r2SCAN run on Y2ReC2 (space group Pnma), (011) surface finished: γ_surf = 1.78 J m-2
HSE06 with spin-orbit coupling run on Bi3SbTe6 (space group R-3m) finished: ΔEg (smallest vertical gap minus band gap, HSE06 with SOC) = 0.08 eV, Eg(HSE06) − Eg(HSE06+SOC) = 0.63 eV